Calculations on RuSn8 (space group P-62m) with PBEsol yield a lowest Γ-point phonon frequency excluding acoustic modes (imaginary reported as negative) of 36.82 cm^-1.
With PBEsol, we obtain for orthorhombic CdZn3Se3Te (space group Ima2) a hole effective mass (harmonic mean over directions) of 0.192 m_e and a total-energy difference E − E(ordered R3m) of 2.866 meV atom⁻¹.
Calculations on monoclinic ScAgSe2 (space group C2/m) with sX-LDA yield a theoretical smallest valence-to-conduction band gap at the same k-point of 1.938 eV.
Calculations on orthorhombic SrPd2In (space group Pmma) (+2% biaxial strain parallel to (001)) with SCAN yield an electronic DOS in a window of about ±0.2 eV centered on the Fermi energy of 0.390 states/eV per atom.
With r2SCAN, we obtain for Ga8AsP3Sb4 (space group C2) (on the lattice of Al8AsP3Sb4) an effective mass of electrons of 0.06 m_e.
With r2SCAN, we obtain for WMoP2Sb2 (space group Cm) (+2.4% biaxial strain in the (001) plane) a cell volume per atom of 18.5 Å³ per atom.
Calculations on rhombohedral Fe3CoSi4 (space group R3) (+3.6% biaxial strain parallel to (0001)) with PBEsol yield an electronic DOS in a window of about ±0.2 eV centered on the Fermi energy of 0.707 states/eV per atom, a spin polarization near EF of -30.06 %, a largest local spin magnetic moment μ_spin of 0.928 Bohr magnetons, a strain-induced change in total energy of 34.72 meV atom⁻¹ and a half-trace of the in-plane stress tensor (compression negative) of 13.76 GPa.
With PBEsol, we obtain for trigonal Li2ThBi2 (space group P-3m1) (at a pressure of 2 GPa) a hole effective mass (harmonic mean over directions) of 0.258 m_e.
Calculations on cubic MgAg4Sn (space group F-43m) with PBEsol yield a theoretical energy gap of 0.00 eV.
Calculations on CrIrCoSn (space group F-43m) with PBEsol yield a mass density of 12.29 g/cm³, a mean nearest-neighbour (NN) spacing of 2.646 Å, a unit-cell edge length a of 6.110 Å and a mean distance between the chromium site and the 8 closest atoms of 2.646 Å.
Calculations on monoclinic Li4NiBiO6 (space group C2/c) with PBE+U yield a cell volume per atom of 9.9 Å³ per atom.
With GFN1-xTB (tight binding), we obtain for monoclinic PbBi2Te2Se2 (space group P2/m) (+3% strain along [100], no Poisson relaxation) a strain-induced change in total energy of 5.328 meV atom⁻¹ and a uniaxial stress σ (positive in tension) of 1.820 GPa.
With PET-OMat-S (machine-learned potential), we obtain for tetragonal Ta7Mo (space group I4/mmm) a cell volume per atom of 17.9 Å³ per atom.
Calculations on Zr4Cr2IrRh (space group P4/mmm) with SevenNet-l3i5 (machine-learned potential) yield a bulk modulus of 142 GPa.
Calculations on tetragonal AgLiWO4 (space group I-4) with GW (G₀W₀@HSE06) yield a theoretical energy gap of 5.01 eV.
Calculations on monoclinic K2YAsO4 (space group P2/m) with r2SCAN yield a ΔEf of -2.09 eV per atom.